| crystal | case | functional | remark | surface-normal component of the infrared intensity per cell [km/mol] |
|---|---|---|---|---|
| hydroxylated α-cristobalite SiO2(101) (single silanols, 4.9 OH/nm²) | band of the wag of NH2 bonded to Hf (one mode per cell) at the reacting site after the step O-HfI3* + NH3 → O-HfI2(NH2)* + HI (earlier: HfI4 binds at O-H and loses I as HI), cell area 1.6 nm² | PBEsol | not checked against measurements; another conformer than in r2SCAN+rVV10; the product may have lower forms; less sure, as it couples to atoms that were held | 26 |